DFT results

According to HSE06 hybrid DFT, Tl2LaCl5 (Pnma, no. 62) has a formation energy of -1.89 eV per atom.
According to r2SCAN meta-GGA, V36Rh17PdC18 (P-6m2, no. 187) has a formation energy of -0.54 eV per atom.
According to DFT (PBEsol), BaSrCuSi (R3m, no. 160) has a formation energy of -0.31 eV per atom.
At the r2SCAN meta-GGA level, Zn3Al2Te6 (C2, no. 5) shows a formation energy of -0.56 eV per atom.
At the r2SCAN meta-GGA level, KAg6Se4 (I4/mmm, no. 139) shows a formation energy of -0.31 eV per atom.
At the r2SCAN meta-GGA level, ordered Cd0.25Zn0.75O (P3m1, no. 156) shows a formation energy of -1.48 eV per atom.
At the r2SCAN meta-GGA level, TiVAl2 (P4/mmm, no. 123) shows a formation energy of -0.37 eV per atom.
At the r2SCAN meta-GGA level, CaBi2S2F4 (I4/mmm, no. 139) shows a formation energy of -2.33 eV per atom.
According to r2SCAN meta-GGA, BaMn2Si2 (I4/mmm) has a formation energy of -0.39 eV per atom.
According to r²SCAN+rVV10, dmitryivanovite (calcium monoaluminate) has a formation energy of -3.35 eV per atom. In the lab, CaAl2O4 (P21/c) shows a formation enthalpy of -2323 kJ/mol (298 K).
According to r²SCAN+rVV10, iron diantimonide (Pnnm, no. 58) has a formation energy of 0.06 eV per atom. As measured, it has a formation enthalpy of -15.1 kJ/mol (298 K).
According to r2SCAN meta-GGA, ZrIrAs (Pnma) has a formation energy of -0.99 eV per atom.
According to r2SCAN meta-GGA, Hf3Zr2Si4 (P4_12_12, no. 92) has a formation energy of -0.92 eV per atom.
At the r²SCAN+rVV10 level, rutile zinc difluoride (P4_2/mnm, no. 136) (without spin polarization) shows a formation energy of -2.62 eV per atom. As measured, ZnF2 (P42/mnm) has a formation enthalpy of -764.4 kJ/mol, or -2.641 eV/atom (298 K, fluorine bomb calorimetry).
At the DFT (PBEsol) level, Mg3In2Ge3 (Pnma) shows a formation energy of -0.05 eV per atom.
At the r²SCAN+rVV10 level, Bi3SbTe6 (R-3m) shows a formation energy of -0.24 eV per atom.
At the r2SCAN meta-GGA level, chalcopyrite CaGeN2 shows a formation energy of -0.80 eV per atom.
At the r2SCAN meta-GGA level, HgCd2O3 (R-3m, no. 166) shows a formation energy of -0.98 eV per atom.
At the r2SCAN meta-GGA level, MgPd8Sb2 (Immm, no. 71) shows a formation energy of -0.47 eV per atom.
According to r²SCAN+rVV10, NdCrB4 (Pbam) (no spin) has a formation energy of -0.54 eV per atom.
At the r2SCAN meta-GGA level, sodium zinc diphosphate (P2_1/c, no. 14) shows a formation energy of -2.31 eV per atom.
At the r²SCAN+U+rVV10 level, inverse spinel FeGa2O4 (Imma, no. 74) shows a formation energy of -1.98 eV per atom.
According to r2SCAN meta-GGA, SrGa2Br6 (P4_2/m, no. 84) has a formation energy of -1.42 eV per atom.
At the r2SCAN meta-GGA level, LaSn2 (Cmmm, no. 65) shows a formation energy of -0.71 eV per atom.